CdHgPBr (space group Pmm2), at 2 GPa by PBEsol → mean electron mass 0.15 electron masses
Sr2HfZrO6 (space group P4/mmm) by mBJ → mean electron mass 0.63 electron masses
PbSi3C4 (space group P-43m) by PBEsol → mean electron mass 0.55 electron masses
Mg3Zn3S5Te (space group P3m1) by GLLB-SC → mean electron mass 0.24 electron masses
SrGe2O5 (space group P-1) by LAK → mean electron mass 0.35 electron masses
BiLiOS (space group P4/nmm) by vdW-DF-cx → mean electron mass 0.25 electron masses
NaSbS2 (space group R-3m) by rev-vdW-DF2 → mean electron mass 0.24 electron masses
PbMg3S4 (space group R3m), at 2 GPa by r²SCAN → mean electron mass 0.80 electron masses
GaAlBN3 (space group P3m1) by r²SCAN → mean electron mass 0.40 electron masses
α-PbO, (001)-plane biaxial strain: +0.75% by LDA → mean electron mass 0.28 electron masses
BaPbZr2O6 (space group P4mm) by r²SCAN → mean electron mass 0.54 electron masses
MgZn3O4 (space group P3m1), (0001)-plane biaxial strain: +1% by r²SCAN → mean electron mass 0.24 electron masses
In4Al2P5Sb (space group Cm) by r²SCAN → mean electron mass 0.12 electron masses
YSi2VO8 (space group I-4m2), on the lattice of InSi2VO8 by PBE (remark: doubtful) → mean electron mass 2.64 electron masses
WMoO6 (space group P4/n), [100] axis strained uniaxially by -2.25% by vdW-DF-cx (remark: doubtful: the result may have an error that comes from the set-up or the analysis) → mean electron mass 0.25 electron masses
Sr2HfSnO6 (space group I4/m) by PBE → mean electron mass 0.39 electron masses